## Ag5Pt [P-6m2]
LDA+SOC results
remark: doubtful: it includes the strain energy of another functional's geometry
E − E(P-62m): -23.05 meV atom⁻¹

## TiHfSi [I4/mmm]
hybrid DFT (HSE06) results
remark: doubtful: it includes the strain energy of another functional's geometry
E − E(P-62m): 61.81 meV atom⁻¹

## Ti2Ge [P4/nmm]
vdW-DF-cx results
remark: doubtful: it includes the strain energy of another functional's geometry
E − E(P-62m): 25.67 meV atom⁻¹